| compound | case | functional | remark | result |
|---|---|---|---|---|
| SiH2(NHtBu)2 adsorbed on bare α-Al2O3(0001) | coverage 0.73 per nm², intact | r²SCAN+rVV10 | not checked against measurements; partly dissociated, with a bond stretched by over 18%; a bond of the surface opens | adsorption energy E_ads (negative = exothermic) -3.21 eV |
| adsorbed atomic F on Si-terminated tetragonal-phase MoSi₂(112) precovered with 16.9 × 10¹⁴ Si atoms/cm² | 1.24 nm² cell | rev-vdW-DF2 | this method missed its lab check on clean surfaces; the surface itself rearranges; the layer rearranges into a lower form than its reference; the layer has a lower arrangement that the search missed | E_ads (negative if bound) -5.70 eV; E_ads − E_ads(clean surface), positive if weaker -0.08 eV |
| NH₃/a-SiO₂ (4.1 F nm⁻²) | coverage 0.69 per nm², intact | rev-vdW-DF2//r²SCAN+rVV10 | not checked against measurements; one small patch, and a learned potential made the glass; the surface is metastable, as it has a lower form | adsorption energy E_ads (negative = exothermic) -0.55 eV |
| AlMe2Cl adsorbed on diamond(111), with one H on each top C atom | coverage 1.14 per nm², intact | HSE06-D3//r²SCAN+rVV10 | not checked against measurements; counts from the monomer, though the vapour can be largely dimers | adsorption energy E_ads (negative = exothermic) -0.51 eV |
| Al(N(CH₃)₂)Cl₂ on the Al-terminated RuAl(100) surface | - | r²SCAN+rVV10//rev-vdW-DF2 | the same calculation in rev-vdW-DF2 missed its lab check | E_ads (negative if bound) -3.06 eV; formation energy E_f with respect to solid aluminum and gaseous CH₄, NH₃, HCl and H₂ -3.43 eV |
| atomic O adsorbed on bare monoclinic ZrO2(001) | coverage 0.93 per nm² | rev-vdW-DF2//r²SCAN+rVV10 | not checked against measurements; the surface is metastable, as it has a lower form | adsorption energy E_ads (negative = exothermic) -3.25 eV; adsorption energy referenced to half a gas-phase O₂ molecule -0.17 eV |
| SF₆ adsorbate on a fluorinated m-HfO₂(1̄11) slab, 18.3 F atoms/nm² | coverage 0.76 per nm², intact | RPBE-D3//r²SCAN+rVV10 | not checked against measurements; the surface is metastable, as it has a lower form | adsorption energy E_ads (negative = exothermic) -0.14 eV |
| CHF3 adsorbed on bare Si(100), with buckled dimers (p(2×2)) | coverage 0.85 per nm², intact | rev-vdW-DF2//r²SCAN+rVV10 | the same calculation in r2SCAN+rVV10 missed its lab check | adsorption energy E_ads (negative = exothermic) -0.23 eV |
| CF2 adsorbed on hydroxylated bixbyite In2O3(111), with 3.4 bridging OH per nm² | coverage 0.56 per nm², intact | rev-vdW-DF2//r²SCAN+rVV10 | not checked against measurements; electrons probably enter the slab's conduction band, so it's sensitive to the cell and method; a lower structure may have been missed; a bond of the surface opens | adsorption energy E_ads (negative = exothermic) -2.67 eV |
| H₂ adsorbed on the Mo/N-terminated (001) surface of β-Mo₂N | - | r²SCAN+rVV10//rev-vdW-DF2 | the same calculation in rev-vdW-DF2 missed its lab check | E_ads (negative if bound) -0.69 eV |
| HexSH adsorbed on β-Si3N4(0001) with 6.0 NH2 and 6.0 NH per nm² | coverage 0.67 per nm², intact | ωB97M-V//r²SCAN+rVV10 | not checked against measurements | adsorption energy E_ads (negative = exothermic) -0.69 eV |
| GeH₄ adsorbate on the clean (110) face of rutile-structured SnO₂ | coverage 0.78 per nm², intact | ωB97M-V//r²SCAN+rVV10 | not checked against measurements; depends on the slab's thickness; at best metastable, as a reacted form is lower in r2SCAN+rVV10 | adsorption energy E_ads (negative = exothermic) -0.68 eV |
| Co(CO)3(NO) adsorbed on Co/Si-terminated CoSi(100) precovered with 6.8 Cl per nm² | 1.17 nm² cell | r²SCAN+rVV10//rev-vdW-DF2 | the same calculation in rev-vdW-DF2 missed its lab check on clean surfaces; the surface itself rearranges; a bond is so stretched that an adsorbate may be little more than its pieces; the layer rearranges into a higher form than its reference, and a lower one may exist; the slab's lower magnetic state isn't used | E_ads (negative if bound) -2.03 eV |
| PH₃ on GaN(0001) with the top Ga atoms 75% OH- and 25% H₂O-covered | coverage 0.95 per nm², intact | ωB97M-V//r²SCAN+rVV10 | not checked against measurements; the slab has an unscreened polarization field; the surface is metastable, as it has a lower form | adsorption energy E_ads (negative = exothermic) -0.27 eV |
| adsorbed SiF₃CH₃ on Mo(110) | - | r²SCAN+rVV10//rev-vdW-DF2 | the same calculation in rev-vdW-DF2 missed its lab check | E_ads (negative if bound) -0.46 eV; formation energy referenced to gas-phase CH₄, SiH₄, HF and H₂ -4.57 eV |
| Hf(NMe2)4 adsorbed on bare Ir(111) | coverage 0.98 per nm², intact | vdW-DF2 | the same calculation in r2SCAN+rVV10 missed its lab check | adsorption energy E_ads (negative = exothermic) -2.18 eV |